{"formula": "B20 FeSi", "case": "+0.5% biaxial strain parallel to (111)", "xc": "MACE-MPA-0 (machine-learned potential)", "atomic volume [Å³ per atom]": 10.8}
{"formula": "Cd2FeGeO5", "sg": "No. 129", "xc": "PBE+U", "heat of formation [eV per atom]": -1.68}
{"formula": "Hf2ZrGeO8", "sg": "P-4m2", "xc": "GGA-PBEsol", "crystal density [g cm⁻³]": 8.380, "mean NN distance [Å]": 2.004, "a [Å]": 3.505, "c [Å]": 10.47, "mean distance between the germanium site and the 4 closest atoms [Å]": 1.965}
{"formula": "CsCl-type CaPd", "sg": "No. 221", "xc": "GGA-PBEsol", "density of electronic states g(E) within roughly 0.2 eV on either side of the Fermi level [states/eV per atom]": 0.393, "melting point [K]": 1012}
{"formula": "ordered In0.5Ga1.5O3", "sg": "No. 146", "case": "biaxially strained by -2.4% in the (0001) plane, cell otherwise fixed", "xc": "GGA-PBE", "calculated band gap [eV]": 2.65, "experiment": "In0.5Ga1.5O3 (alloy): band gap = 4.55 eV (PLD film)"}
{"formula": "orthorhombic Ti3Sn", "case": "+1% biaxial strain parallel to (010)", "xc": "MACE-MPA-0 (machine-learned potential)", "energy relative to the unstrained structure [meV per atom]": 0.843, "⟨σ∥⟩ (tension positive) [GPa]": 0.680}
{"formula": "Ba2TaIrO6", "sg": "P4/mmm", "xc": "r²SCAN", "atomic volume [Å³ per atom]": 13.6}
{"formula": "ordered W0.5Mo0.5N", "sg": "No. 58", "case": "+1.6% biaxial strain parallel to (001)", "xc": "PET-OMat-S (machine-learned potential)", "atomic volume [Å³ per atom]": 10.3}
{"formula": "TaReS4", "sg": "No. 187", "xc": "SevenNet-0 (machine-learned potential)", "remark": "doubtful: it includes the strain energy of another functional's geometry", "heat of formation [eV per atom]": -0.67}
{"formula": "As2S3", "sg": "No. 2", "case": "-0.75% uniaxial strain parallel to [100]", "xc": "PBE+D3(BJ)", "hole eff. mass (directional harmonic avg.) [m0]": 1.231, "energy relative to the unstrained structure [meV per atom]": 0.124, "uniaxial tensile stress (negative in compression) [GPa]": -0.220}
{"formula": "HfTa5C6", "sg": "No. 12", "case": "shear strain of +1.5% between the [010] and [001] directions", "xc": "SevenNet-0 (machine-learned potential)", "energy relative to the unstrained structure [meV per atom]": 1.055, "τ [GPa]": 1.968}
{"formula": "Fe", "sg": "Fm-3m", "xc": "GGA-PBE", "remark": "doubtful", "density of electronic states g(E) within roughly 0.2 eV on either side of the Fermi level [states/eV per atom]": 1.733, "average electron speed at the Fermi level [10⁵ m/s]": 3.556, "VRH shear modulus G [GPa]": 175.2, "E_Hill [GPa]": 436.2, "C11 [GPa]": 424.8, "C12 [GPa]": 214.7, "experiment": "Fe (Im-3m): shear modulus = 81.6 GPa (293 K, soft), Young's modulus = 211 GPa (electrolytic iron)"}
{"formula": "wurtzite CdTe", "case": "+0.5% uniaxial strain parallel to [1-100]", "xc": "GGA-PBEsol", "hole eff. mass (directional harmonic avg.) [m0]": 0.167, "energy relative to the unstrained structure [meV per atom]": 0.085, "uniaxial tensile stress (negative in compression) [GPa]": 0.203, "experiment": "unstrained CdTe (zincblende, F-43m): hole mass = 0.75 m_e"}
{"formula": "ordered Cd0.5Zn0.5Cl2", "case": "two-dimensional crystal", "xc": "PW91", "calculated minimum vertical band gap [eV]": 4.023}
{"formula": "AlB7N8", "sg": "Cm", "xc": "LDA", "me* [m0]": 1.04}
{"formula": "Pb2BiNbO6", "sg": "No. 25", "case": "at a pressure of 6 GPa", "xc": "GGA-PBEsol", "hole eff. mass (directional harmonic avg.) [m0]": 0.593}